DFT results

According to PBE+D3(BJ), the V(S)⁰ defect (next to 2 Hf and 1 Ta) in HfZrTa₂S₈ [#10] (pure-element reservoirs, 24-atom supercell) has a defect formation enthalpy ΔHf of 4.00 eV.

At the r2SCAN+D3(BJ)-ATM level, the S(Te)⁰ defect (3-fold site) in ordered Bi₂S₁.₅Te₁.₅ [#2] (pure-element reservoirs, 30-atom supercell) (remark: doubtful: it includes the strain energy of another functional's geometry) shows a defect formation enthalpy ΔHf of -0.33 eV.

According to PET-OMAD-S (machine-learned potential), the Ru(La)⁰ defect in LaRu₂P₂ [#139] (pure-element reservoirs, 25-atom supercell) has a defect formation enthalpy ΔHf of 3.86 eV.

At the PBE level, the V(Al)⁰ defect in zinc-blende AlAs (in the aluminum-rich limit, using a cell of 32 atoms) (remark: doubtful: it includes the strain energy of another functional's geometry) shows a defect formation enthalpy ΔHf of 3.94 eV.

According to PBE, a neutral Zr vacancy in HfZrO4 [Pc] (24-atom cell, from the pure elements) has a defect formation enthalpy ΔHf of 16.60 eV.

At the PBEsol level, the Hᵢ⁰ defect in ordered Ga₀.₅Al₀.₅N [#26] (pure-element reservoirs, 32-atom supercell) shows a defect formation enthalpy ΔHf of 2.67 eV.

According to LDA, a neutral Sb vacancy (next to 4 Ga) in Ga2AlSb3 [I-4m2] (under -1% of biaxial strain in the (001) plane, 30-atom cell, from the pure elements) (remark: doubtful: it includes the strain energy of another functional's geometry) has a defect formation enthalpy ΔHf of 3.16 eV.

At the SevenNet-l3i5 (machine-learned potential) level, the V(Co)⁰ defect (site 2 of 2) in TaMoCo₆ [#187] (pure-element reservoirs, 24-atom supercell) shows a defect formation enthalpy ΔHf of 1.51 eV.

According to MACE-MPA-0+D3(BJ) (machine-learned potential), the V(Mg)⁰ defect (site 2 of 2) in Mg₅ZnO₆ [#157] (pure-element reservoirs, 36-atom supercell) has a defect formation enthalpy ΔHf of 7.28 eV.

According to MACE-MPA-0 (machine-learned potential), a neutral Co vacancy in RuCo3Si4 [R3] (32-atom cell, from the pure elements) has a defect formation enthalpy ΔHf of 1.48 eV.

At the PBE level, the V(Al)⁰ defect (site 2 of 2) in Al₂B₃N₅ [#8] (pure-element reservoirs, 30-atom supercell) (remark: doubtful: it includes the strain energy of another functional's geometry) shows a defect formation enthalpy ΔHf of 6.33 eV.

At the PBE level, a neutral Cu-on-Zn antisite in Be4CuZn [F-43m] (48-atom cell, from the pure elements) shows a defect formation enthalpy ΔHf of -0.62 eV.